Q: What does r2SCAN+rVV10 give for sylvanite AgAuTe4 (012)?
A: The surface energy γ is 0.47 J/m2.

Task: estimate the r²SCAN result for AgAl2 (111) (Fm-3m).
Answer: surface energy γ 1.09 J/m2

Q: What does r²SCAN give for KZr2O2N (0001) (P6_3/mmc)?
A: The surface energy γ is 0.33 J/m2.

Q: What does r²SCAN give for Ba7Sr6Hg(O2)14 (032) (P-1)?
A: The surface energy γ is 0.33 J/m2.

Q: What does r²SCAN give for ZrIr (112) (Cmcm)?
A: The surface energy γ is 2.00 J/m2.

Task: estimate the r²SCAN result for LaGeSe (103) (P4/nmm).
Answer: surface energy γ 0.37 J/m2

Task: estimate the r²SCAN result for Ni2Pd3Pt5 (105) (P4/mmm).
Answer: surface energy γ 1.68 J/m2

Q: What does GGA-PBEsol give for Al5GeP4 (110) (I-4)?
A: The surface energy γ is 0.80 J/m2.

Q: What does r2SCAN+U+rVV10 give for the (11-2) surface of brannerite-type MgV2O6 (C2/m)?
A: The surface energy γ is 1.10 J/m2.

Q: What does r²SCAN give for HfCoGe (201) (Pnma)?
A: The surface energy γ is 2.16 J/m2.

Q: What does r²SCAN give for Mg2Ni2Ir11Cu3Zn2 (001) (Pmm2)?
A: The surface energy γ is 1.97 J/m2.

Task: estimate the r²SCAN result for Mn3ScN4 (100) (Pm-3m).
Answer: surface energy γ 1.04 J/m2

Task: estimate the r2SCAN+rVV10 result for Ga4BiAs3 (331) (P-43m).
Answer: surface energy γ 0.81 J/m2

Q: What does r²SCAN give for 4H-GaSb (21-30) (P6_3mc)?
A: The surface energy γ is 0.56 J/m2.

Task: estimate the r2SCAN+U+rVV10 result for CuTcO4 (11-22) (P3_121) (remark: perhaps lowered by a distortion).
Answer: surface energy γ 0.39 J/m2

Q: What does r²SCAN give for PrNiGe2 (001) (Cmcm) (nonmagnetic calculation)?
A: The surface energy γ is 1.12 J/m2.

Task: estimate the r²SCAN result for Ni3RhTe8 (3-1-21) (R-3).
Answer: surface energy γ 0.38 J/m2

Task: estimate the r²SCAN result for Nb5Co (151) (Cmmm) (nonmagnetic calculation).
Answer: surface energy γ 2.43 J/m2

Q: What does r²SCAN give for MnNi2CdSb2 (213) (I-42d)?
A: The surface energy γ is 1.07 J/m2.

Q: What does r²SCAN give for AlAs (301) (P4_2/mnm)?
A: The surface energy γ is 0.69 J/m2.

Task: estimate the r²SCAN result for CdRh2S4 (100) (Fd-3m).
Answer: surface energy γ 0.96 J/m2

Task: estimate the r²SCAN result for W10Ge10Si9 (100) (C2/m).
Answer: surface energy γ 1.14 J/m2

Q: What does GGA-PBEsol give for MgCu2Si2 (112) (I4/mmm)?
A: The surface energy γ is 1.14 J/m2.

Task: estimate the r²SCAN result for NaMoSeS (01-1) (P-1).
Answer: surface energy γ 0.47 J/m2

Q: What does r²SCAN give for Sr3PbGa2Ta2O12 (3-1-21) (R-3)?
A: The surface energy γ is 1.33 J/m2.

Q: What does r2SCAN+rVV10 give for Y2Pd2O7 (331) (Fd-3m) (remark: may be polar)?
A: The surface energy γ is 2.00 J/m2.

Task: estimate the r2SCAN+rVV10 result for Ge4TeSe3 (210) (Pmn2_1).
Answer: surface energy γ 0.33 J/m2

Task: estimate the r2SCAN+rVV10 result for the (001) surface of CoTe3 (P21/c) (no spin).
Answer: surface energy γ 0.53 J/m2

Q: What does r2SCAN+rVV10 give for the (001) surface of W2Re3O2N8H5 (P1)?
A: The surface energy γ is 1.12 J/m2.

Task: estimate the r2SCAN+rVV10 result for SnICl (010) (Pca2_1).
Answer: surface energy γ 0.16 J/m2

Task: estimate the r2SCAN+rVV10 result for the (10-10) surface of Mg2SnTe3 (P63/mmc).
Answer: surface energy γ 0.50 J/m2

Task: estimate the r²SCAN result for CuHgSiPS2 (110) (C222_1).
Answer: surface energy γ 0.38 J/m2